1. SmBrClF (space group R3m, rhombohedral): r2SCAN+rVV10 Sm–F nearest-neighbor distance 2.32 Å, Cl–F nearest-neighbor distance 2.89 Å, Sm–Br nearest-neighbor distance 3.04 Å
2. NaAu(CN3S2)2·3H2O (010) (space group P-1, triclinic), top layer N, then N and NH: r2SCAN+rVV10 direction-averaged surface stress (tensile positive) 0.0 N/m
3. Sr8RhSi2O14 (space group C2), (20-1) surface, ending in O over SiO, from the bulk band edges: HSE CBM depth below vacuum 3.63 eV
4. GexSi1−xO2 (x = 0.619) (space group P42/mnm, tetragonal), random alloy: r²SCAN average Ge–O nearest-neighbor distance 1.88 Å, average Si–O nearest-neighbor distance 1.80 Å
5. Gd2OSe2 (001) (space group Pnma, orthorhombic), top layer Se, then Gd, Gd, O, Se and Se, from the bulk band edges: HSE ionization energy 6.45 eV
6. CuAu-I ordered InGaAs2 (space group P-4m2), Be on Ga's site next to Si on Ga's site, an ordered alloy: HSE (remark: Be_Ga–Si_Ga(0) can rearrange into a lower defect; shallow levels aren't counted) stable charge state for all Fermi levels in the gap 0 e
7. CuZn2AlTe4 (space group I-42m, tetragonal), point defect Co_Zn: DD-RSH-CAM E(0/−) - E_VBM 2.55 eV, E_CBM - E(0/−) 0.19 eV
8. PtGe2Te2Se2 (space group C2/m): r2SCAN+rVV10 monolayer EA 4.68 eV, layer thickness between outermost atomic planes 6.25 Å, centre-to-centre layer separation in the crystal 8.10 Å, closest interlayer contact distance 3.64 Å
9. alpha-aluminum oxide (space group R-3c, rhombohedral), C_Al–Ca_Al pair: HSE (remark: C_Al–Ca_Al(-4) has rearranged away from the named sites; the host may rearrange around C_Al–Ca_Al(-4); C_Al–Ca_Al(-4) may not be converged) metastable E(4−/5−) - E_VBM 7.50 eV, metastable E_CBM - E(4−/5−) 0.60 eV
10. ZrPtSi (001) (space group Pnma, orthorhombic), top layer Pt, then Si: r²SCAN direction-averaged surface stress (tensile positive) 1.7 N/m
11. beta-Al2TiO5 (space group Cmcm), Ga on Ti's site: r2SCAN with HSE06 band edges (remark: further charges may be stable) number of unpaired spins in charge state +1 0.00, number of unpaired spins in charge state 0 1, number of unpaired spins in charge state -1 0.00
12. GdxY1−xVO4 (x = 0.875) (space group I41/amd, tetragonal), random alloy: r²SCAN formation energy from the elements -3.26 eV atom⁻¹
13. Yb2O2(CN2) (space group P-3m1, trigonal), (0001) face, top layer O, then Yb, from the bulk band edges: HSE ionization energy 7.09 eV
14. Ag2ZnGeSe4 (space group I-4, tetragonal), point defect F_Se, under the most favorable growth conditions for the defect: r2SCAN with HSE06 band edges E_f(q = +1, EF = E_VBM) 0.43 eV, E_f(q = 0, EF = E_VBM) 1.59 eV, E_f(q = -1, EF = E_VBM) 2.33 eV
15. MgZn7O8 (21-30) (space group P3m1, trigonal), top layer Zn2O2, then Zn2O2 and Zn2O2, from the bulk band edges: r²SCAN CBM depth below vacuum 4.75 eV
16. Zn2GeO4 (space group R-3), (21-31) surface, ending in Zn over Zn and O, from the bulk band edges: HSE CBM depth below vacuum 4.25 eV
17. Sc3Ge7 (010) (space group Cmmm, orthorhombic), top layer a half-occupied layer of Ge, then Sc and, on the other side, top layer a half-occupied layer of Ge, then ScGe: r²SCAN averaged surface energy E_surf 0.82 J m⁻², mean tensile surface stress averaged over in-plane directions 1.4 N/m
18. GaN (gallium nitride), V_Ga-mediated In_Ga diffusion, q = -3: HSE (remark: this method missed its lab check) (0 0 1) in-plane migration barrier 2.20 eV
19. VCr3Al2C2 (10-11) (space group P3m1, trigonal), top layer V, then C and, on the other side, top layer Al, then Cr and C: r²SCAN averaged surface energy E_surf 2.20 J m⁻², mean tensile surface stress averaged over in-plane directions 1.3 N/m
20. Sr3P4 (010) (space group Fdd2, orthorhombic), top layer SrP, then SrP2: r2SCAN+rVV10 surface relaxation Δz of the outer P atoms (relative to the slab center, outward positive) -0.01 Å, surface relaxation Δz of the outer Sr atoms (relative to the slab center, outward positive) -0.06 Å
21. α-quartz silica, hydrogen diffusing interstitially, q = +1: CCSD(T) embedded in RPA+ (remark: this method missed its lab check) migration energy barrier in the [0 0 1] direction 0.40 eV
22. Sr6CaZr(BO3)6 (space group R-3, rhombohedral), point defect Li_Ca, under the most favorable growth conditions for the defect: r2SCAN with HSE06 band edges (remark: further charges may be stable) E_f(q = +2, EF = E_VBM) 1.96 eV, E_f(q = +1, EF = E_VBM) 1.72 eV, E_f(q = 0, EF = E_VBM) 2.70 eV, E_f(q = -1, EF = E_VBM) 3.52 eV
23. Ga5P3Se3 (space group Pmm2), P vacancy, site 1c at 0.5 0 0.75: HSE (remark: further charges may be stable) E(−/2−) - E_VBM 1.58 eV, E_CBM - E(−/2−) 0.01 eV
24. ferroelectric lithium tantalate, point defect V_Li: r2SCAN with HSE06 band edges (remark: further charges may be stable) E(0/−) - E_VBM 0.95 eV, E_CBM - E(0/−) 4.43 eV